Computed values

## otherwise clean InP(110), reaction In(CH3)2* → InCH3* + CH3(g) (desorption of a radical) at a surface P atom, 1.47 nm² cell
RPBE//r2SCAN+rVV10 results
remark: not checked against measurements; includes a rearrangement of the surface
ΔE$_{des}$: 1.60 eV

## H-covered InN(000-1), reaction H* → H(g) (desorption of a radical) at a surface N atom, H on three top atoms in four, 1.30 nm² cell
rev-vdW-DF2//r2SCAN+rVV10 results
remark: not checked against measurements
ΔE$_{des}$: 4.78 eV